Calculated properties

Q: What does GGA-PBEsol give for Zr8In4Cd3Ga (I4/mmm)?
A: The formation energy from the elements is -0.33 eV per atom.

Q: What does r²SCAN give for In3AlN2As2 (P3m1, No. 156)?
A: The formation energy from the elements is -0.06 eV per atom.